{"formula": "PbSnTe2", "sg": "P4/mmm", "case": "(110) facet, 19.4 Å slab", "xc": "r²SCAN", "EA [eV]": 3.54}
{"formula": "HfSnO4", "case": "(010)-oriented slab, t_film ≈ 7 Å, surface ∥ parent {100}_tet, S replacing the outermost O", "xc": "HSE06@PBE", "theoretical lowest direct bandgap [eV]": 2.395}